With r2SCAN on r2SCAN+rVV10 geometries, we obtain for a surface O atom (bonded to H and Zn, and to Ga of the adsorbate; donating an H bond to O; 0.6 Å above the adsorbate-free surface's top heavy atom; one of 2 alike) beside reacted GaEt3 (split into C4H10Ga (on O) and C2H5 (on Zn)) on hydroxylated wurtzite ZnO(0001), with 5.6 bridging OH per nm² (coverage 0.92 per nm²) (remark: the slab has an unscreened polarization field; other products may be lower) a ground-state Bader charge of O of -1.31 e, a Bader charge on O in the core-hole state, including the charge of the hole of -0.82 e and a range of initial-state O 1s core-level shifts among like atoms (max − min) of 0.07 eV.
With r²SCAN, we obtain for Se-doped InSb (F-43m, 2.3×10²⁰ cm⁻³, 1.56% of Sb sites substituted) (periodic array of neutral dopants, at the undoped r2SCAN+rVV10 lattice, no spin-orbit coupling) (remark: not checked against measurements) a Fermi energy measured from the bottom of the conduction band for rigid filling of the undoped host bands with as many electrons of 0.842 eV and a DOS at the Fermi level in the rigid-band approximation (undoped host, same electron density) of 1.9e+21 per eV per cm³.
Calculations on those unreacted N-H bonds that were held in place (23 per cell) around the step N-H* + SiH2I2 → N-SiH2I* + HI on β-Si₃N₄(0001) functionalized with NH₂ at 6.0/nm² and NH at 6.0/nm² (1.5 nm² cell) with finite-field PBEsol (remark: not checked against measurements; each bond is taken as a local mode) yield a sum of the infrared intensities of their stretching vibrations before the step, for light polarized along the surface normal of 214 km/mol.
With r2SCAN ΔSCF, we obtain for an added F atom (bonded to 2 Ti at 2.16 to 2.23 Å and 2 Hf at 2.35 to 2.37 Å; 1.4 Å outside the electrode's outer plane that the polarization points away from) at F on O's site (1.4 Å outside the electrode's outer plane that the polarization points away from) in a stack of TiN(111)/o-Hf₀.₅Zr₀.₅O₂/TiN(111) capacitor (remark: atoms' shifts narrowly missed their lab check; one small model of the interface; atoms move off their sites; the stack's own moments are left out; the oxide's binding energies are probably too high) a F 1s CEBE (zero at EF, scale calibrated to one measured line) of 686.27 eV.
With PBEsol ΔSCF on r2SCAN+rVV10 geometries, we obtain for a C atom (bonded to 3 H and N; one of 8 alike) of intact adsorbed Ti(NMe2)4 on bare, unpassivated (001) surface of the C54 polymorph of TiSi₂ (coverage 0.64 per nm²) (remark: its lab check passed, but had no case like this; the thin slab distorts; the surface is metastable, as it has a lower form; partly dissociated, with a bond stretched by over 18%) a binding energy of the C 1s photoemission line (zero at the Fermi level, calibrated using one measured line) of 285.43 eV.
With ωB97M-V/SMD//B3LYP-D4, we obtain for the aqueous cleavage of the In-As bond of In(OH)2(H2O)-AsH2 (a cluster model of InAs) by HF (2 further explicit waters, etchant at 1 mol/L, a path on which the metal first binds the new group) (remark: this method missed its lab check; includes the metal's uptake of water; the metal may hold too few waters) a ΔG of the reactant complex vs. separated reactants (25 °C) of -17.5 kJ mol⁻¹, an activation free energy from the separated reactants to the first transition state (In–F bond formation) at 25 °C of 4.2 kJ mol⁻¹, a free energy of intermediate 1 (bond not yet cleaved, new ligand other than water bound to the metal) at 25 °C with respect to the separated reactants of -33.0 kJ mol⁻¹, a Gibbs energy ΔG at 25 °C of transition state 2 (2 hydrogen transfers) referenced to infinitely separated reactants of 69.6 kJ mol⁻¹, a ΔG(separated reactants → Int2) at 25 °C, with the bond still intact and a new ligand other than water on the metal of 17.5 kJ mol⁻¹ and a TS3 free energy vs. free reactants (In-As bond rupture, 25 °C) of 22.8 kJ mol⁻¹.
Calculations on a Zn atom (bonded to 4 O; 3.82 Å from the defect) at an O vacancy (charge 0; the missing O was bonded to 2 In and 2 Zn; nearest metals In at 1.5 Å, In at 2.0 Å, Zn at 2.5 Å, Zn at 2.9 Å and Zn at 3.0 Å) in amorphous In-Zn oxide (In:Zn = 1:3) with LAK on r2SCAN geometries (remark: such values missed their lab check; a learned potential made the glass; includes a lasting rearrangement of the glass) yield a ⁶⁷Zn quadrupolar coupling constant C_Q of 15.3 MHz.
Calculations on a substrate-free alpha-Al₂O₃ film (R-3c corundum) with (11-20) orientation and 6 layers of cations (indexed on a 4.8 × 4.8 × 13.0 Å cell, with 1 × (3 O replaced by 2 N) on each face per 36 Å² cell) with PBEsol on r2SCAN+rVV10 geometries (remark: not checked against measurements) yield a surface energy per unit area (mean of both faces, relative to the crystal and free NH3 and H2O at 0 K) of 4.23 J/m^2, an energy relative to the bulk α (corundum, R-3c) phase and free NH₃ and H₂O at 0 K of 782.2 meV per cation, a net energy cost per swap of 3 O in the bare film for 2 N, supplied by NH₃ with loss of H₂O (negative if downhill) of 4.603 eV and an absolute difference in E_vac between the top and bottom surfaces of 0.00 eV.
With HSE, we obtain for a V_N-Mg_B pair in cubic BN (charge -1, spin 1/2, about Cs symmetry, nucleus: B with 3 N at 1.52 to 1.61 Å, 2.75 Å from the atom with the most spin, mean of 2 alike) (remark: in a test radical the isotropic part was over 25% off the all-electron value) an isotropic hyperfine parameter a for ¹¹B of 47.3 MHz and a dipolar hyperfine coupling T of ¹¹B (A∥ = a_iso + 2T) of 5.84 MHz.
With r²SCAN, we obtain for NTa in P-6m2 (WC-type structure, in shear on (11-20) along [0001], other stresses relaxed) (remark: past the first instability in r2SCAN) a minimum phonon frequency over q-points commensurate with a small supercell at a shear strain of 17.5% (excluding acoustic modes at Γ, imaginary given as negative) of 2.02 THz and a minimum phonon frequency over q-points commensurate with a small supercell at a shear strain of 21% (excluding acoustic modes at Γ, imaginary given as negative) of -3.48 THz.
Calculations on AlAs (F-43m) with Ge on 3.12% of the Al sites (6.8×10²⁰ cm⁻³) (periodic array of neutral dopants, at the undoped r2SCAN lattice, site symmetry -43m) with r²SCAN (remark: not checked against measurements) yield a mean Ge nearest-neighbour bond length of 2.532 Å, a Ge offset from the regular lattice position of 0.00 Å, a M_tot per dopant of 0.80 μB and an average distance from the original host atom to its nearest neighbors before substitution of 2.459 Å.
With B3LYP-D4/C-PCM, we obtain for F⁻-mediated splitting of Ti(OH)₃-OTi(OH)₃ (TiO₂ model cluster) at its Ti–O bond under aqueous conditions (3 further explicit waters, etchant at 1 mol/L, a path on which the metal first binds the new group) (remark: this method missed its lab check; the metal has fewer neighbors than in many solids, so may react far more easily than its film; the metal may hold too few waters; ωB97M-V's barriers on metals are below measured ones; forms with a further bridge, which can be much lower, were left out) a Gibbs free energy increase at 25 °C between the two points that define the ωB97M-V barrier of 62.6 kJ mol⁻¹.